Simulation summary

We ran PBEsol+DMFT on MnZn3N in #123 and found that its largest paramagnetic-state d-shell local moment at long times is 2.833 μB and its largest instantaneous d-shell moment m_inst is 3.123 μB. We ran PBEsol+DMFT on D03 Fe3Ga (+2.25% shear strain between [001] and [110]) and found that its largest paramagnetic-state d-shell local moment at long times is 2.351 μB and its largest instantaneous d-shell moment m_inst is 2.630 μB. When L10 CoPt (+1.2% uniaxial strain along [110]) is calculated with PBEsol+DMFT, the largest paramagnetic-state d-shell local moment at long times is 1.406 μB, the largest instantaneous d-shell moment m_inst is 1.849 μB and the quasiparticle mass enhancement 1/Z is 3.269. We ran PBEsol+DMFT on ScTiSnN in P-6m2 and found that its largest paramagnetic-state d-shell local moment at long times is 0.141 μB, its largest instantaneous d-shell moment m_inst is 1.573 μB and its quasiparticle mass enhancement 1/Z is 1.142. When MnCo2Ge in Fm-3m (at 10 GPa) is calculated with PBEsol+DMFT, the largest paramagnetic-state d-shell local moment at long times is 3.315 μB and the largest instantaneous d-shell moment m_inst is 3.511 μB. We ran PBEsol+DMFT on FeRhCoSi in #216 and found that its largest paramagnetic-state d-shell local moment at long times is 2.692 μB and its largest instantaneous d-shell moment m_inst is 2.855 μB. When FeCoGa2 in #12 is calculated with PBEsol+DMFT, the largest paramagnetic-state d-shell local moment at long times is 0.549 μB, the largest instantaneous d-shell moment m_inst is 1.800 μB and the quasiparticle mass enhancement 1/Z is 1.653. We ran PBEsol+DMFT on HfV4W in #216 and found that its largest paramagnetic-state d-shell local moment at long times is 0.244 μB, its largest instantaneous d-shell moment m_inst is 1.875 μB and its quasiparticle mass enhancement 1/Z is 1.184.